DFT results

The 237Np Mössbauer spectrum of CsNpOsO6 (space group Imma) was studied in DFT-r2SCAN, where its isomer shift against NpAl2 (Np) equals -57 mm/s.